Calculated properties

Within r2SCAN meta-GGA, selenium on the oxygen site in B4 ZnO is found to have a Q_Bader(Se), q = +2 of -0.11 e and a Q_Bader(Se), q = 0 of -0.87 e.
Within r2SCAN meta-GGA, selenium on the nitrogen site in wurtzite GaN (P6₃mc, #186) is found to have a Q_Bader(Se), q = +1 of -0.91 e.
Selenium on the oxygen site in hexagonal La₂O₃ (P-3m1, #164) (1a site, nearest neighbours 6 La + 6 O, d_avg = 2.94 Å) was studied in r2SCAN meta-GGA (remark: this charge state isn't settled; may be far off, from a poor partition), where its Q_Bader(Se), q = +6 equals 1.88 e and its Q_Bader(Se), q = +2 equals -0.23 e.
Selenium on the germanium site in zinc-blende Ge₀.₅Si₀.₅ was studied in r2SCAN meta-GGA, where its Q_Bader(Se), q = +2 equals -0.94 e, its Q_Bader(Se), q = +1 equals -0.84 e and its Q_Bader(Se), q = 0 equals -0.78 e.